DFT results

monoclinic HfO2 (space group P21/c), In on Hf's site next to interstitial Cu, charge +1, spin 1/2, about C1 symmetry, nucleus: O with 1 Cu at 1.93 Å and 3 Hf at 2.15 to 2.21 Å, 1.93 Å from the atom with the most spin by HSE06 => smallest-magnitude principal value of the ¹⁷O hyperfine tensor -24.7 MHz, principal component of A(¹⁷O) with the second-largest magnitude -24.9 MHz, largest-magnitude principal value of the ¹⁷O hyperfine tensor -72.1 MHz, core spin-polarisation contribution to A_iso(¹⁷O) 12.4 MHz
β-gallium oxide, iron–germanium complex (Fe_Ga–Ge_Ga), charge 0, spin 2, on the Ga site with 4 O at a mean 1.84 Å and the Ga site with 6 O at a mean 2.00 Å, about C1 symmetry, nucleus: O with 2 Ga at 1.79 to 1.90 Å and 1 Fe at 2.06 Å, 2.06 Å from the atom with the most spin by HSE06 => smallest-magnitude principal value of the ¹⁷O hyperfine tensor -8.77 MHz, principal component of A(¹⁷O) with the second-largest magnitude -10.7 MHz, largest-magnitude principal value of the ¹⁷O hyperfine tensor -15.0 MHz, core spin-polarisation contribution to A_iso(¹⁷O) 1.25 MHz
sapphire (alumina), silicon–zirconium complex (Si_Al–Zr_Al), charge +1, spin 1/2, about C1 symmetry, nucleus: O with 1 Si at 1.69 Å, 2 Al at 1.90 to 2.17 Å and 1 Zr at 2.09 Å, 2.09 Å from the atom with the most spin by HSE06 (remark: this charge is never the stable one) => smallest-magnitude principal value of the ¹⁷O hyperfine tensor -10.8 MHz, principal component of A(¹⁷O) with the second-largest magnitude -11.0 MHz, largest-magnitude principal value of the ¹⁷O hyperfine tensor -28.3 MHz, core spin-polarisation contribution to A_iso(¹⁷O) 2.77 MHz
rutile germanium dioxide, substitutional iridium impurity at the germanium site (Ir_Ge), charge 0, spin 1/2, about D2h symmetry, nucleus: O with 2 Ge at 1.88 Å and 1 Ir at 1.94 Å, 1.94 Å from the atom with the most spin, mean of 2 alike by HSE06 => smallest-magnitude principal value of the ¹⁷O hyperfine tensor 7.63 MHz, principal component of A(¹⁷O) with the second-largest magnitude 8.72 MHz, largest-magnitude principal value of the ¹⁷O hyperfine tensor -36.5 MHz, core spin-polarisation contribution to A_iso(¹⁷O) 11.7 MHz
monoclinic zirconia, aluminum–vacancy complex (Al_Zr–V_O), charge 0, spin 1/2, on the O site with 3 Zr at a mean 2.09 Å, about C1 symmetry, nucleus: O with 1 Al at 1.85 Å and 2 Zr at 2.05 to 2.17 Å, 4.1 Å from the atom with the most spin by HSE06 => smallest-magnitude principal value of the ¹⁷O hyperfine tensor -6.73 MHz, principal component of A(¹⁷O) with the second-largest magnitude -6.78 MHz, largest-magnitude principal value of the ¹⁷O hyperfine tensor -10.1 MHz, core spin-polarisation contribution to A_iso(¹⁷O) 0.67 MHz
α-quartz silica, sulfur–sodium complex (S_O–Na_i), charge 0, spin 1/2, about C1 symmetry, nucleus: O with 2 Si at 1.61 Å, 3.63 Å from the atom with the most spin by HSE06 => smallest-magnitude principal value of the ¹⁷O hyperfine tensor -6.67 MHz, principal component of A(¹⁷O) with the second-largest magnitude -6.70 MHz, largest-magnitude principal value of the ¹⁷O hyperfine tensor -10.5 MHz, core spin-polarisation contribution to A_iso(¹⁷O) 0.68 MHz
cubic yttrium oxide (space group Ia-3), nitrogen–vacancy complex (N_O–V_O), charge +2, spin 1/2, about C1 symmetry, nucleus: O with 4 Y at 2.16 to 2.35 Å, 3.13 Å from the atom with the most spin by HSE06 => smallest-magnitude principal value of the ¹⁷O hyperfine tensor 0.18 MHz, principal component of A(¹⁷O) with the second-largest magnitude 0.36 MHz, largest-magnitude principal value of the ¹⁷O hyperfine tensor -4.91 MHz, core spin-polarisation contribution to A_iso(¹⁷O) 1.20 MHz
ordered Hf0.5Zr0.5O2 (space group Pc), tungsten–hydrogen complex (W_Hf–H_i), polar orthorhombic phase, Hf and Zr in alternate (001) planes, charge +1, spin 1, about C1 symmetry, nucleus: O with 1 W at 2.07 Å, 2 Zr at 2.15 to 2.28 Å and 1 Hf at 2.23 Å, 2.07 Å from the atom with the most spin by HSE06 => smallest-magnitude principal value of the ¹⁷O hyperfine tensor 0.37 MHz, principal component of A(¹⁷O) with the second-largest magnitude -2.90 MHz, largest-magnitude principal value of the ¹⁷O hyperfine tensor 5.63 MHz, core spin-polarisation contribution to A_iso(¹⁷O) 1.90 MHz
hexagonal lanthanum oxide, zirconium–hydrogen complex (Zr_La–H_i), charge +1, spin 1/2, about C1 symmetry, nucleus: O with 1 Zr at 2.17 Å and 3 La at 2.48 to 2.57 Å, 2.52 Å from the atom with the most spin by HSE06 (remark: this charge is never the stable one) => smallest-magnitude principal value of the ¹⁷O hyperfine tensor -5.78 MHz, principal component of A(¹⁷O) with the second-largest magnitude -6.05 MHz, largest-magnitude principal value of the ¹⁷O hyperfine tensor -19.4 MHz, core spin-polarisation contribution to A_iso(¹⁷O) 2.83 MHz
tetragonal strontium titanate, substitutional zinc impurity at the titanium site (Zn_Ti), charge -1, spin 1/2, about C1 symmetry, nucleus: O with 2 Ti at 1.98 to 2.10 Å and 3 Sr at 2.70 to 2.80 Å, 2.34 Å from the atom with the most spin by HSE06 (remark: this charge is never the stable one; some of the distortion may be the host's own) => smallest-magnitude principal value of the ¹⁷O hyperfine tensor 16.5 MHz, principal component of A(¹⁷O) with the second-largest magnitude 17.4 MHz, largest-magnitude principal value of the ¹⁷O hyperfine tensor -180 MHz, core spin-polarisation contribution to A_iso(¹⁷O) 57.3 MHz